Crystal; Symmetry; Case; Theory; Remark; Result
InGaZnO4 (amorphous); -; O atom (neighbours In at 2.05 Å (which has 5 O), In at 2.06 Å (5 O), In at 2.19 Å (6 O)), defect-free, quenched sample 4, 1 eV broadening, energy scale calibrated to ZnO's measured peak; LAK with a full core hole on r2SCAN geometries; "such values missed their lab check; a learned potential made the glass"; "leading-edge position of the O K-edge XAS at σ_abs = 0.25 Mb 531.05 eV; center of gravity of the O K-edge absorption from 528 to 548 eV 538.22 eV; position of the 1st of 4 absorption peaks at the O K edge 533.3 eV; energy of the 2nd of 4 peaks in the O K-edge XANES 537.5 eV; hν at O K-edge XAS peak 3 of 4 539.4 eV; O K-edge XANES peak energy (peak 4 of 4) 544.5 eV"
non-crystalline In-Zn oxide of metal composition In:Zn = 1:5; -; "O atom (bonded to 3 Zn; 2.78 Å from the defect) at an O vacancy holding one H (charge -1; as H on metal; the missing O was bonded to 4 Zn; nearest metals Zn at 1.8 Å, Zn at 1.9 Å, Zn at 2.2 Å, Zn at 2.8 Å and Zn at 3.4 Å)"; r2SCAN; "not checked against measurements; a learned potential made the glass; it may ionize in a larger cell; metals trap two of the electrons, and in HSE06 such forms are almost never as stable as charge +1; without the cell's charged background, about 0.2 eV higher per unit of positive charge; with the core hole its sign may differ"; "initial-state O 1s core-level binding energy shift relative to the O average in the defect-free film -0.51 eV; initial-state contribution to the O 1s binding energy shift, referenced to the same atom with no defect present 0.23 eV"
hydroxylated (101) face of α-cristobalite SiO2 with 4.9 OH nm⁻² present as single silanols; -; band of the O-H stretch of weakly hydrogen-bonded OH bonded to Si (2 modes per cell) at the reacting site before the step O-H* + SiMe2(NMe2)2 → O-SiMe2(NMe2)* + HNMe2, 1.6 nm² cell; rev-vdW-DF2; not checked against measurements; infrared intensity per cell for polarization perpendicular to the surface 33 km/mol
the reaction Ru(cyclo[CCHCHCHCH])* → Ru* + cyclo[CCHCHCHCH]* on Al-terminated RuAl(100); -; -; RPBE//rev-vdW-DF2; this method puts whole depositions too far uphill; ΔrE for separately adsorbed species 0.74 eV
(2×1) Si(100) with one hydrogen atom chemisorbed on each atom of the surface dimers; -; "etch step (*Si)SiH3 → *SiH + SiH2(g) (SiH2 leaving; once the site has reacted with 2 H2), 1.18 nm² cell"; r2SCAN+rVV10; "its k-points omit Γ, so the gap may be too wide; may include the relief of strain in an etched pit"; "E_HOMO of the reacted slab (E_vac = 0, any gas product removed) -5.28 eV; E_LUMO of the reacted slab (E_vac = 0, any gas product removed) -3.44 eV"
gaseous TaCp(CO)4; -; 10 Pa in 100 Pa of N2; unimolecular rate theory on r2SCAN-D4//PBE0-D3(BJ); "the same calculation in ωB97M-V missed its lab check on main-group rates; the fastest channel needs a change of spin, so may be far slower; a ground state's spin is unsure"; "common logarithm of the upper bound to the total one-step unimolecular thermal decomposition rate in s⁻¹ at 100 °C -13.4; common logarithm of the upper bound to the total one-step unimolecular thermal decomposition rate in s⁻¹ at 200 °C -6.6; common logarithm of the upper bound to the total one-step unimolecular thermal decomposition rate in s⁻¹ at 300 °C -2.2; common logarithm of the upper bound to the total one-step unimolecular thermal decomposition rate in s⁻¹ at 400 °C 0.9; temperature giving an upper bound of 0.01 s⁻¹ on the total first-order rate constant for one-step unimolecular decomposition 305 °C"
amorphous In2O3; -; "O atom (neighbours In at 2.04 Å (which has 6 O), In at 2.05 Å (5 O), In at 2.09 Å (5 O); 2.89 Å from the defect) at an O vacancy holding one H (charge +1; as H on metal; the missing O was bonded to 4 In; nearest metals In at 1.8 Å, In at 2.6 Å, In at 2.6 Å, In at 3.6 Å and In at 3.6 Å)"; r2SCAN; "such values missed their lab check; a learned potential made the glass; includes a lasting rearrangement of the glass"; "¹⁷O quadrupole coupling constant (C_Q) 4.67 MHz; asymmetry ηQ of the quadrupole coupling tensor 0.28"
orthorhombic NiSi; Pnma; Pt in solid solution, rich limits set by the pure elements or spontaneous vacancies, ignoring other compounds; optB86b-vdW on r2SCAN geometries; "the same calculation in r2SCAN missed its lab check; may not be converged with the cell's size; this route is in doubt"; "equilibrium activation energy for diffusion by the Si vacancy mechanism, relative to its most stable site (Ni-rich limit) 2.22 eV; Si-rich equilibrium activation enthalpy of diffusion via V_Si, with its most stable site as the zero of energy 5.17 eV"
aqueous cleavage of the Ge-N bond of Ge(OH)3-NHGeH3 (a cluster model of germanium oxynitride) by F⁻; -; 3 further explicit waters, etchant at 1 mol/L, associative path; B3LYP-D4/C-PCM; this method missed its lab check; G(top) − G(bottom) at 25 °C for the two points that set the ωB97M-V barrier 51.0 kJ mol⁻¹
Co/Si-terminated CoSi2(110) with adsorbed CH3CCCCH3; -; -; RPBE//rev-vdW-DF2; the same calculation in rev-vdW-DF2 missed its lab check; reaction energy of formation from gaseous CH4 and gaseous H2 6.29 eV
two-atom system of uncharged K and Ba in free space; -; lowest electronic state found, positive if the Ba end is positive; scalar-relativistic r2SCAN; -; "dipole moment with the atoms 0.25 Å apart 1.21 D; dipole moment with the atoms 0.3 Å apart 0.70 D; dipole moment with the atoms 0.35 Å apart 1.09 D; dipole moment with the atoms 0.4 Å apart -3.35 D; dipole moment with the atoms 0.45 Å apart -1.45 D; dipole moment with the atoms 0.5 Å apart -1.16 D"
a 4-layer stack of WSe2 in AbA CaC AcA CbC stacking; -; sites lettered from the bottom, anions in capitals; r2SCAN+rVV10; -; in-plane lattice constant held at the single-layer value 3.303 Å
bond-breaking step CCO* → C2* + O* on oxygen-precovered molybdenum (110), 10.7 O nm⁻²; -; 1.12 nm² cell; harmonic transition-state theory on optB88-vdW//rev-vdW-DF2; "the same calculation in rev-vdW-DF2 missed its lab check on clean surfaces' barriers; the layer rearranges into a higher form than its reference, and a lower one may exist; the layer has a lower arrangement that the search missed; the barrier may be too high, as the path starts above the reactants' lowest state"; log10(k_rev/s⁻¹) at 300 °C, per site at unit coverages -5.5
the gas-phase reaction In(dmp)3 → In(dmp)2 + dmp; -; dmp: 3-dimethylaminopropyl; a collision-limit estimate on ωB97M(2)//PBE0-D3(BJ); not checked against measurements; "log10 of the upper limit to the high-pressure-limit rate constant (s⁻¹) at 200 °C -8.3; log10 of the upper limit to the high-pressure-limit rate constant (s⁻¹) at 300 °C -2.9; log10 of the upper limit to the high-pressure-limit rate constant (s⁻¹) at 400 °C 0.8"
polar orthorhombic (Pca21) HfO2 with Nb on 12.5% of the cation sites and N on 6.25% of the anion sites; -; stress-free, one quasi-random Hf28Nb4O60N4 cell; HSE06; -; "mean static relative permittivity at constant strain 23.4; static k value along the long a-axis at fixed strain 20.4; constant-strain static dielectric constant, b-axis component 25.3; static dielectric constant along the polar c axis at fixed strain 24.6"
pristine (-111) facet of m-ZrO2; -; "surface Zr atom (bonded to 5 O, and to 2 F of the adsorbate; 0.7 Å below the adsorbate-free surface's top heavy atom; one of 2 alike) beside reacted F2 (split into 2 × F (on Zr)), coverage 0.75 per nm²"; r2SCAN ΔSCF on r2SCAN+rVV10 geometries; "its lab check passed, but had no case like this; its calibration, in a metal, may not carry over; other products may be lower; less sure for a transition metal in a compound"; BE(Zr 3d5/2) relative to E_vac of the surface prior to adsorption (single-line experimental calibration) 187.28 eV
symmetric tilt grain boundary in hcp Zr with tilt axis [1-210] and grain boundary plane (10-13); -; -; r2SCAN + Landauer transport; this method missed its lab check; "RA 2.75 fΩ m²; R̄ 61.1 %; ballistic Landauer conductance per unit area 0.2224 ×10¹⁵ S/m²"
wurtzite-type Al0.75Sc0.25N with gallium substituted on 33.3% of the cation sites; -; stress-free, one quasi-random Al20Ga16Sc12N48 cell; LDA; the same calculation in r2SCAN+rVV10 missed its lab check; "electronic dielectric constant in the basal plane 5.53; high-frequency dielectric constant parallel to the c axis 5.74"
gaseous Ru(CO)4(N2)⁺; -; doublet, cation of: tetracarbonyl(dinitrogen)ruthenium; ωB97X-D3(BJ); -; zero point energy (ZPE) 1.111 eV
Zr_S defect in a free-standing 1T-ZrS2 monolayer; -; -; HSE06; "the same atoms are lower as another defect; such values missed their lab check"; "(1+/0) thermodynamic transition level above the valence band edge 1.77 eV; (1+/0) thermodynamic transition level below the conduction band edge 0.28 eV; position of the +1/0 defect transition level relative to E_vac -5.34 eV"
amorphous In-Ga-Zn-O (In:Ga:Zn = 5:1:3); -; "O atom (bonded to 2 In and 2 Zn; 3.59 Å from the defect) at interstitial H (charge +1; as a hydroxyl; nearest metals Zn at 2.2 Å, Ga at 2.5 Å, In at 2.7 Å, In at 2.7 Å and In at 2.7 Å)"; r2SCAN; "not checked against measurements; a learned potential made the glass; the structure isn't a minimum in HSE06; without the cell's charged background, about 0.2 eV higher per unit of positive charge; with the core hole its sign may differ"; "initial-state O 1s core-level binding energy shift relative to the O average in the defect-free film 0.35 eV; initial-state contribution to the O 1s binding energy shift, referenced to the same atom with no defect present 0.00 eV"
a (001) superlattice of perovskite SrTiO3 and LaAlO3; -; 3 and 1 cation planes in turn, stress-free, space group P4bm; PBEsol; not checked against measurements; "softest optical mode frequency at Γ (40 atoms per cell, LO-TO splitting not included) 44 cm^-1; maximum optical phonon frequency at Γ (40-atom cell, LO–TO splitting neglected) 828 cm^-1"
aq. reaction producing GeH3(OH) + GeFCl(OH)2 from HF + GeCl(OH)2(OGeH3); -; undissociated molecules at 1 mol/L in pure water, no explicit solvent; r2SCAN-D4/SMD//B3LYP-D4; "checked against only a few measurements; the continuum hydrates HF too weakly"; ΔrG(25 °C) -21.9 kJ mol⁻¹
trigonal W2C; P-31m; silicon diffusion by exchange with a vacancy, on W's site, paired with a vacancy of W, rich limits set by the pure elements or spontaneous vacancies, ignoring other compounds; RPBE on r2SCAN geometries; "the same calculation in r2SCAN missed its lab check; diffusion in real samples may be far faster"; "diffusion activation energy at the equilibrium vacancy concentration under W-rich conditions 3.09 eV; diffusion activation energy at the equilibrium vacancy concentration under C-rich conditions 3.03 eV"
third intermediate in the aqueous cleavage of the Si-N bond of SiF3-NHSiH3 (a cluster model of silicon nitride) by HF with H3PO4; -; "3 further explicit waters, etchant at 1 mol/L, its parts already together, associative path; at this point: adduct"; ωB97M-V/SMD//B3LYP-D4; -; "Si-N WBO (bond to leaving group) 0.45; central Si atomic charge (IAO) 1.97 e; q_IAO(leaving N) -0.94 e; Wiberg bond index of the newly formed Si–O bond 0.43"
monoclinic P21/c Hf0.5Zr0.5O2 with 6.25% cation-site Lu doping and 1.56% of O sites vacant for charge compensation; -; stress-free, one quasi-random Hf15Zr15Lu2O63 cell; r2SCAN+rVV10; not checked against measurements; energy referenced to the polar Pca21 structure -32.6 meV per formula unit
amorphous In-Ga-Zn oxide (In:Ga:Zn = 2:1:1); -; "O atom (bonded to 3 In and 1 Zn; 3.39 Å from the defect) at interstitial H (charge -1; as a hydroxyl; nearest metals In at 2.7 Å, In at 2.8 Å, In at 2.9 Å, Ga at 2.9 Å and Ga at 2.9 Å)"; r2SCAN; "not checked against measurements; a learned potential made the glass; metals trap two of the electrons, and in HSE06 such forms are almost never as stable as charge +1; includes a lasting rearrangement of the glass; without the cell's charged background, about 0.2 eV higher per unit of positive charge; with the core hole its sign may differ"; "initial-state O 1s core-level binding energy shift relative to the O average in the defect-free film 0.06 eV; initial-state contribution to the O 1s binding energy shift, referenced to the same atom with no defect present -0.04 eV"
monoclinic HfO2; P21/c; complex formed by the oxygen vacancy and hafnium-site silicon (V_{O}–Si_{Hf}), charge -1, spin 1/2, on the O site with 3 Hf at a mean 2.08 Å, about C1 symmetry, nucleus: Si with 2 O at 1.70 to 1.74 Å and 1 Hf at 2.75 Å, part of the defect and with the most spin; r2SCAN on HSE06 geometries; the isotropic part lacks core polarization; "²⁹Si isotropic hyperfine coupling constant -828 MHz; b(²⁹Si) (A∥ = a + 2b) -63.6 MHz"
bond scission of adsorbed BH2F that gives BH2* and F* on ruthenium (0001); -; -; harmonic transition-state theory on optB88-vdW//rev-vdW-DF2; "the same calculation in rev-vdW-DF2 missed its lab check on barriers; a bond is so stretched that an adsorbate may be little more than its pieces"; "log10(kf/s⁻¹) at 200 °C -1.9; log10(kf/s⁻¹) at 300 °C 0.6; log10(kf/s⁻¹) at 400 °C 2.3"
hydrogen-covered Si(001)-(2×1) surface, apart from the reaction site, with one arsenic atom in the nearest equivalent top-layer site that has no bond to the reaction site; -; reaction Cl* + H* → HCl(g) (recombinative desorption) at neighbouring atoms of two dimers in one row (Si-Cl and Si-H), no H on As, 2.36 nm² cell; transition-state theory on RPBE//r2SCAN+rVV10; "r2SCAN+rVV10 missed its lab check on barriers; the products lie above the transition state"; "log k (base 10, s⁻¹), 400 °C -6.0; log k (base 10, s⁻¹), 600 °C -1.4; log k (base 10, s⁻¹), 800 °C 1.5; log k (base 10, s⁻¹), 1000 °C 3.5"
one rhodium atom on free-standing graphene with a six-atom hole (one ring) whose 6 rim atoms are replaced by oxygen; -; -; rev-vdW-DF2 on r2SCAN+rVV10 geometries; the same calculation in r2SCAN+rVV10 missed its lab check; "adsorption energy at the most stable site, relative to the isolated atom (positive = bound) 2.20 eV; transition-state energy for penetration relative to the free atom -0.49 eV; energy relative to an adatom on the pristine sheet at its deepest site -0.43 eV; energy of the penetration transition state referenced to the adatom on the pristine sheet 1.28 eV"
intermediate complex in the gas-phase oxidative addition reaction of MoCl4 with N2H4 yielding Mo(NH2)2Cl4; -; triplet, with both the old and the new bonds; PW6B95-D3(BJ)//ωB97X-D3(BJ); not checked against measurements; H − H(separated reactants) at 298 K -102.4 kJ mol⁻¹